Computed values

Q: What does ωB97M-V/SMD//B3LYP-D4 give for the aqueous cleavage of the Si-Ge bond of SiH2(GeH3)-GeH3 (a cluster model of SiGe) by H2F3⁻ (3 further explicit waters, etchant at 1 mol/L, associative path) (remark: this method missed its lab check; no saddle was found, so a constrained structure stands in for it)?
A: The ΔG of TS2 vs. separated reactants (Si–Ge cleavage, 25 °C) is 84.4 kJ/mol.

Task: estimate the r2SCAN+rVV10 result for HexSH adsorbed on hydroxylated monoclinic ZrO2(-111), with 4.5 bridging OH per nm² (non-dissociative adsorption, θ = 0.75 nm⁻²) (remark: at best metastable, as a reacted form is lower in r2SCAN+rVV10).
Answer: net atoms-in-molecules (Bader) charge on the adsorbate 0.03 e and vacuum level shift ΔE_vac due to adsorption -0.31 eV

Q: What does a mean-field microkinetic model on rev-vdW-DF2 (worse than guessing on published processes) give for thermal ALD of RuAl on Al-terminated RuAl(100) from Ru(Me-amd)2(CO)2, then Al(CH3)2Cl, then H2 (doses: 10 Pa for 2 s then 100 Pa for 10 s then 100 Pa for 10 s, with 5 s purges, Me-amd: N,N'-dimethylacetamidinate) (remark: this model missed its lab check; depends on steps whose barriers are unknown; growth from the precursor alone may be false; the precursor already loosens a ligand as it lands; the model has no sink for the precursor's carbon, so any that stays limits growth; no growth of RuAl, with solid AlN favoured; that may be false, as this functional puts deposition too far uphill; not yet steady)?
A: The net number of Al atoms deposited per unit area per cycle at 300 °C is 0.0074 atoms/nm² and the net number of Ru atoms deposited per unit area per cycle at 300 °C is 0.00 atoms/nm².

Task: estimate the r2SCAN on HSE06 geometries result for aluminum substituting for hafnium (Al_Hf) in monoclinic hafnia (0 charge state, S = 1/2, symmetry close to C1) (remark: a lower, rearranged state exists).
Answer: sum of Al atomic spin populations -0.01 electrons, sum of Hf atomic spin populations -0.03 electrons and sum of O atomic spin populations 1.04 electrons

Q: What does transition-state theory on r2SCAN-D4//PBE0-D3(BJ) give for the gas-phase reaction Co(iPr-amd)3 + H2O → Co(OH)(iPr-amd)2 + HiPr-amd (iPr-amd: N,N'-diisopropylacetamidinato) (remark: not checked against measurements; the program warned about an electronic state; the products need a change of spin; the barrier from the reactants' complex may be much higher)?
A: The lg(k′/s⁻¹) at 200 °C and 100 Pa coreactant partial pressure, pseudo-first-order is -4.8, the lg(k′/s⁻¹) at 300 °C and 100 Pa coreactant partial pressure, pseudo-first-order is -3.6 and the lg(k′/s⁻¹) at 400 °C and 100 Pa coreactant partial pressure, pseudo-first-order is -2.7.

Q: What does rev-vdW-DF2 with HSE06 band edges give for chromium substituting for aluminum (Cr_Al) in AlAs (aluminum arsenide) (μ_i = μ_i(pure element) for every species) (remark: not checked against measurements)?
A: The midgap formation energy is 2.23 eV and the most stable charge state with the Fermi level at midgap is 0.00 e.

Task: estimate the r2SCAN meta-GGA result for a vacancy of B next to a vacancy of N in BN (F-43m) (in its lowest form at each charge) (remark: not checked against measurements).
Answer: Ω_rel at q = 0 3.7 Å3, rate of change of formation energy with (001) in-plane biaxial tensile strain at charge 0 -143 meV/%, rate of change of the formation energy with uniaxial-stress tensile strain along [110], q = 0, lowest value over orientations -132 meV/% and highest slope of formation energy vs. tensile strain among defect orientations, uniaxial stress along [110], charge 0 -12 meV/%

Task: estimate the rev-vdW-DF2//r2SCAN+rVV10 result for the reaction Ru(EtCp)(dmpd) → Ru(dmpd)* + EtCp* (Ru(EtCp)(dmpd) = (2,4-dimethylpentadienyl)(ethylcyclopentadienyl)ruthenium) at a full inhibitor layer of butylphosphonic acid (bound by BuPO3H2 → PC4H10O3* + ½ H2; 5.6 per nm²), less one molecule per cell, on clean TiN(100) (1.78 nm² surface unit cell) (remark: not checked against measurements; a surface atom is drawn up, over an unknown barrier; its electronic state is in doubt; the top may be a constrained point on the way into the layer).
Answer: apparent activation energy relative to the separated reactants 8.07 eV and transition-state energy difference between the inhibited and uninhibited surfaces (inhibited − uninhibited, each at its best site) 7.45 eV

Task: estimate the DD-PBE0 on HSE06 geometries result for nickel substituting for gallium (Ni_Ga) in monoclinic gallium(III) oxide (charge -1, spin 1, on the Ga site with 6 O at a mean 2.00 Å, about Cs symmetry).
Answer: sum of Ga atomic spin populations 0.01 electrons, sum of Ni atomic spin populations 1.75 electrons and sum of O atomic spin populations 0.24 electrons

Q: What does scalar-relativistic r2SCAN give for the Ti–Nb pair (neutral atoms, isolated) (lowest state identified, spin-unrestricted SCF)?
A: The mean-square total spin ⟨S²⟩ at a distance of 0.25 Å is 3.76, the mean-square total spin ⟨S²⟩ at a distance of 0.3 Å is 3.76, the mean-square total spin ⟨S²⟩ at a distance of 0.35 Å is 8.75, the mean-square total spin ⟨S²⟩ at a distance of 0.4 Å is 8.75, the mean-square total spin ⟨S²⟩ at a distance of 0.45 Å is 0.76 and the mean-square total spin ⟨S²⟩ at a distance of 0.5 Å is 0.76.

Task: estimate the GGA-PBEsol result for wurtzite-type Al0.75Sc0.25N with yttrium substituted on 8.33% of the cation sites ((0001) thin film under -2% biaxial strain, one quasirandom Al32Sc12Y4N48 supercell) (remark: the same calculation in r2SCAN+rVV10 missed its lab check).
Answer: high-frequency dielectric constant perpendicular to the c axis 5.48 and ion-clamped dielectric constant parallel to c 5.68

Task: estimate the scalar-relativistic r2SCAN result for the H–Sb pair (neutral atoms, isolated) (lowest state found, positive when the dipole vector (− to +) points toward Sb).
Answer: dipole moment at R = 0.05 Å -0.24 D, dipole moment at R = 0.07 Å -0.19 D, dipole moment at R = 0.1 Å -0.19 D, dipole moment at R = 0.125 Å -0.22 D, dipole moment at R = 0.15 Å -0.22 D and dipole moment at R = 0.2 Å -0.22 D